First-principles data

Compound; Symmetry; System; Method; Remark; Result
ordered Cd₀.₂Hg₀.₄Zn₀.₄Se; R3m; (0001)-plane biaxial strain: +1.2%; DFT (PBEsol); -; cell volume per atom 26.4 Å³ per atom
InSnTi₆; P6̄m2; -; HISS; -; lowest zone-centre optic mode frequency (negative when imaginary) 52.57 1/cm
Ge₂Pb₅S₅Se₂; R3m; -; MACE-MPA-0 (machine-learned potential); -; heat of formation -0.44 eV/atom
MnIn; P6/mmm; -; LDA (VWN); -; "N(E) within ~0.2 eV of EF 1.230 states/eV per atom; spin polarization near EF -60.11 %; maximum spin magnetic moment on a single atom 3.065 Bohr magnetons"
AuCoPdSn₂; P3m1; -; hybrid DFT (HSE06); without LO-TO splitting; highest-frequency Γ mode without LO–TO splitting 214 1/cm
MgZn5Te2Se4; Cm; -; r²SCAN+D3(BJ); -; orientationally averaged effective hole mass (harmonic average) 0.393 m0
CFe₂Ga₂Y; P4/mmm; -; hybrid DFT (HSE06); without LO-TO splitting; highest-frequency Γ mode without LO–TO splitting 555 1/cm
TiYZr; P3m1; -; DFT (PBEsol); -; bulk modulus 71 GPa
B₆HfTa₂; P6/mmm; -; DFT (r2SCAN); -; heat of formation -0.81 eV/atom
Nb₂S₈TaZr; P3m1; -; PBEsol+SOC; -; N(E) within ~0.4 eV of EF 0.576 states/eV per atom
Al₂MoNi; P4/mmm; -; optB88-vdW; -; "N(E) within ~0.2 eV of EF 0.625 states/eV per atom; average electron speed at the Fermi level 2.502 10⁵ m/s"
Zn4Se3Te; Pmm2; -; DFT (r2SCAN); -; calculated band-gap energy 1.49 eV